Simulation summary

gaseous CuS, name: copper monosulfide by binary-encounter-Bethe (BEB) theory on Hartree-Fock orbitals with an ωB97M-V threshold (remark: not checked against measurements; Hartree-Fock's electronic state may differ from DFT's) => total electron-impact ionization cross section Q_ion(70 eV) 7.14 Å², total electron-impact ionization cross section Q_ion(100 eV) 6.96 Å², total electron-impact ionization cross section Q_ion(200 eV) 5.81 Å², total electron-impact ionization cross section Q_ion(500 eV) 3.74 Å², total electron-impact ionization cross section Q_ion(1000 eV) 2.40 Å²
gaseous SiMe3(NHtBu), name: (tert-butylamino)trimethylsilane by binary-encounter-Bethe (BEB) theory on Hartree-Fock orbitals with an ωB97M-V threshold (remark: not checked against measurements) => total electron-impact ionization cross section Q_ion(70 eV) 24.6 Å², total electron-impact ionization cross section Q_ion(100 eV) 23.9 Å², total electron-impact ionization cross section Q_ion(200 eV) 18.9 Å², total electron-impact ionization cross section Q_ion(500 eV) 11.0 Å², total electron-impact ionization cross section Q_ion(1000 eV) 6.63 Å²
gaseous B(NH2)3, name: triaminoborane by binary-encounter-Bethe (BEB) theory on Hartree-Fock orbitals with an ωB97M-V threshold (remark: not checked against measurements) => total electron-impact ionization cross section Q_ion(70 eV) 9.72 Å², total electron-impact ionization cross section Q_ion(100 eV) 9.57 Å², total electron-impact ionization cross section Q_ion(200 eV) 7.71 Å², total electron-impact ionization cross section Q_ion(500 eV) 4.58 Å², total electron-impact ionization cross section Q_ion(1000 eV) 2.79 Å²
gaseous GaCl2, name: gallium dichloride by binary-encounter-Bethe (BEB) theory on Hartree-Fock orbitals with an ωB97M-V threshold (remark: not checked against measurements) => total electron-impact ionization cross section Q_ion(70 eV) 9.04 Å², total electron-impact ionization cross section Q_ion(100 eV) 8.71 Å², total electron-impact ionization cross section Q_ion(200 eV) 6.89 Å², total electron-impact ionization cross section Q_ion(500 eV) 4.14 Å², total electron-impact ionization cross section Q_ion(1000 eV) 2.57 Å²
gaseous RhCl(PF3), name: chloro(trifluorophosphine)rhodium by binary-encounter-Bethe (BEB) theory on Hartree-Fock orbitals with an ωB97M-V threshold (remark: not checked against measurements; Hartree-Fock's electronic state may differ from DFT's; a ground state's spin is unsure) => total electron-impact ionization cross section Q_ion(70 eV) 12.6 Å², total electron-impact ionization cross section Q_ion(100 eV) 12.8 Å², total electron-impact ionization cross section Q_ion(200 eV) 10.9 Å², total electron-impact ionization cross section Q_ion(500 eV) 6.86 Å², total electron-impact ionization cross section Q_ion(1000 eV) 4.28 Å²
gaseous Ir(allyl)(CO)3, name: (allyl)tricarbonyliridium by binary-encounter-Bethe (BEB) theory on Hartree-Fock orbitals with an ωB97M-V threshold (remark: not checked against measurements; Hartree-Fock's electronic state may differ from DFT's) => total electron-impact ionization cross section Q_ion(70 eV) 19.7 Å², total electron-impact ionization cross section Q_ion(100 eV) 19.8 Å², total electron-impact ionization cross section Q_ion(200 eV) 16.4 Å², total electron-impact ionization cross section Q_ion(500 eV) 10.0 Å², total electron-impact ionization cross section Q_ion(1000 eV) 6.17 Å²
gaseous nHexNH2, name: hexylamine by binary-encounter-Bethe (BEB) theory on Hartree-Fock orbitals with an ωB97M-V threshold (remark: not checked against measurements) => total electron-impact ionization cross section Q_ion(70 eV) 18.3 Å², total electron-impact ionization cross section Q_ion(100 eV) 17.9 Å², total electron-impact ionization cross section Q_ion(200 eV) 14.3 Å², total electron-impact ionization cross section Q_ion(500 eV) 8.38 Å², total electron-impact ionization cross section Q_ion(1000 eV) 5.08 Å²
gaseous SnCl2(OH), name: dichloro(hydroxo)tin by binary-encounter-Bethe (BEB) theory on Hartree-Fock orbitals with an ωB97M-V threshold (remark: not checked against measurements) => total electron-impact ionization cross section Q_ion(70 eV) 11.0 Å², total electron-impact ionization cross section Q_ion(100 eV) 10.7 Å², total electron-impact ionization cross section Q_ion(200 eV) 8.38 Å², total electron-impact ionization cross section Q_ion(500 eV) 4.86 Å², total electron-impact ionization cross section Q_ion(1000 eV) 2.93 Å²